At the PET-OMat-S (machine-learned potential) level, La3FeGa3Ge2 (space group P-62m) shows a lowest optical phonon at the zone centre (negative if imaginary) of 69.31 cm⁻¹.

At the MACE-MPA-0 (machine-learned potential) level, orthorhombic Cu$_2$AlTeSe$_2$ (space group #36) shows a lowest optical phonon at the zone centre (negative if imaginary) of 47.58 cm⁻¹.

According to Stillinger-Weber (force field), monoclinic Hg$_3$S$_2$Se (space group #9) has a lowest optical phonon at the zone centre (negative if imaginary) of 51.14 cm⁻¹.

At the DFT-PBEsol level, Zr2TiRh3 (space group Immm) shows a lowest optical phonon at the zone centre (negative if imaginary) of 95.38 cm⁻¹.

According to MACE-MPA-0 (machine-learned potential), tetragonal TiVZn$_4$ (space group #123) has a lowest optical phonon at the zone centre (negative if imaginary) of 85.42 cm⁻¹.

At the DFT-PBEsol level, AlVO4 (space group Cmcm) shows a lowest optical phonon at the zone centre (negative if imaginary) of 180.2 cm⁻¹, a mean electronic relative permittivity of 4.142 and a long-wavelength refractive index (mean over directions) of 2.035.

At the PET-OMat-S (machine-learned potential) level, tetragonal Au$_2$Zn$_2$In (space group #139) shows a lowest optical phonon at the zone centre (negative if imaginary) of 51.17 cm⁻¹.

According to SevenNet-l3i5 (machine-learned potential), tetragonal La$_2$Pd$_2$Sn (space group #127) has a lowest optical phonon at the zone centre (negative if imaginary) of 36.81 cm⁻¹.

At the DFT-PBEsol level, hexagonal MnAl$_5$ (space group #189) shows a lowest optical phonon at the zone centre (negative if imaginary) of 169.9 cm⁻¹.

According to SevenNet-l3i5 (machine-learned potential), orthorhombic CaLaNiCu (space group #38) has a lowest optical phonon at the zone centre (negative if imaginary) of 72.31 cm⁻¹.

According to DFT-PBEsol, hexagonal La$_2$PtSe (space group #194) has a lowest optical phonon at the zone centre (negative if imaginary) of 35.45 cm⁻¹.

According to SevenNet-0 (machine-learned potential), tetragonal YZn$_2$Ga$_2$ (space group #129) has a lowest optical phonon at the zone centre (negative if imaginary) of 36.21 cm⁻¹.